{"compound": "dehydrated amorphous SiO2 surface exposing strained silicon atoms and bearing 1.4 free OH groups per square nanometer", "system": "N atom (in C2H8NSi; bonded to 2 C and Si) of reacted SiH3(NMe2) (split into C2H8NSi (on O) and H (on Si)), at a coverage of 0.69/nm²", "method": "r²SCAN ΔSCF on r²SCAN+rVV10 geometries", "remark": "not checked against measurements; one small patch, and a learned potential made the glass; the surface is metastable, as it has a lower form; other products may be lower", "core-level N 1s binding-energy shift (relative to N bonded to 2 C and Si in gaseous SiH3(NMe2)) [eV]": -0.03, "initial-state part of the N 1s shift (relative to N bonded to 2 C and Si in gaseous SiH3(NMe2)) [eV]": 0.82, "final-state (screening) part of the N 1s shift (relative to N bonded to 2 C and Si in gaseous SiH3(NMe2)) [eV]": -0.85}
{"compound": "hydroxylated α-Al2O3(0001) termination with 15.3 μ-OH/nm²", "system": "N atom (in C2H7NSi; bonded to 2 C and Si; accepting an H bond from O) of the adsorbed product of the step O-H* + O-SiH(NMe2)2* → (O)2SiH(NMe2)* + HNMe2 (earlier: SiH(NMe2)3 binds at O-H and loses NMe2 as HNMe2), at a coverage of 0.73/nm²", "method": "r²SCAN ΔSCF on r²SCAN+rVV10 geometries", "remark": "not checked against measurements; the product may have lower forms", "ΔEB(N 1s) relative to gas-phase 3DMAS (N bound to 2 C and Si) [eV]": -1.29, "initial-state component of the N 1s chemical shift with respect to N with one Si and 2 C neighbours in tris(dimethylamino)silane vapour [eV]": -0.49, "ΔEFS(N 1s) relative to N bonded to 2 C and Si in gaseous SiH(NMe2)3 [eV]": -0.80}
{"compound": "bare Cu(111)", "system": "N atom (in a molecule with no bond to the surface; bonded to 3 C) of intact adsorbed NEt3, coverage 1.14 per nm²", "method": "RPBE ΔSCF on r²SCAN+rVV10 geometries", "remark": "not checked against measurements; a charge-transfer final state, so the main line may lie higher", "core-level N 1s binding-energy shift (relative to N bonded to 3 C in gaseous NEt3, after adding the adsorbate-free surface's work function) [eV]": -0.59}
{"compound": "hydroxylated m-HfO2(-111) slab with 2.3 singly coordinated and 2.3 bridge-bonded OH groups per nm² of surface", "system": "N atom (in C4H12N2Sn; bonded to 2 C and Sn, and to Hf of the surface) of the adsorbed product of the step O-H* + O-Sn(NMe2)3* → (O)2Sn(NMe2)2* + HNMe2 (earlier: Sn(NMe2)4 binds at O-H and loses NMe2 as HNMe2), at a coverage of 0.76/nm²", "method": "PBEsol ΔSCF on r²SCAN+rVV10 geometries", "remark": "not checked against measurements; the product may have lower forms", "XPS chemical shift of N 1s relative to nitrogen bonded to 2 C and Sn in gaseous tetrakis(dimethylamino)tin [eV]": 0.22}
{"compound": "m-HfO2(010) with TiN(001) top and bottom electrodes and 7.5 additional O atoms per nm²", "system": "N atom (bonded to 4 Ti at 1.97 to 2.21 Å; 2.4 Å from the defect's centre; 0.5 Å into the electrode from the electrode's outer plane) at interstitial F (0.6 Å outside the electrode's outer plane) in a stack", "method": "r²SCAN ΔSCF", "remark": "atoms' shifts narrowly missed their lab check; one small model of the interface; includes a wider rearrangement of the stack; atoms move off their sites", "N 1s BE shift vs. the same atom without the defect [eV]": -0.68}
{"compound": "GaN with Si3N4 films on its polar faces", "system": "N atom (bonded to 3 Ga at 1.84 to 1.85 Å; 0.0 Å from the defect's centre; 0.9 Å into the GaN from the interface at the N face (000-1) of GaN) at an N dangling bond (backed by three Ga) (charge -1; 0.9 Å into the GaN from the interface at the N face (000-1) of GaN) in a stack", "method": "r²SCAN ΔSCF on HSE06 geometries", "remark": "atoms' shifts narrowly missed their lab check; one small model of the interface", "N 1s BE shift vs. the same atom without the defect [eV]": -2.41}